Computed values

Si(100)-(2×1), with one NH2 and one H on each dimer, and every NH2 on the same side of the row, reaction N-H* + GaMe3 → N-GaMe2* + CH4 (first ligand exchange), 1.18 nm² cell by HSE06-D3(BJ)//r²SCAN+rVV10 (remark: its k-points omit Γ, so the gap may be too wide) -> calculated E_LUMO − E_HOMO of the thin slab before the step (surface states counted) 1.96 eV, highest occupied orbital energy E_HOMO of the unreacted slab (vacuum level at zero) -4.82 eV, lowest unoccupied energy level of the starting slab with respect to vacuum -2.85 eV, calculated E_gap (thin slab, incl. surface states, TS) 1.94 eV, calculated electronic gap of the thin slab model with its surface states following the reaction and release of any volatile product 1.91 eV, energy of the slab's highest occupied state with respect to vacuum after reaction and desorption of any gaseous byproduct -5.07 eV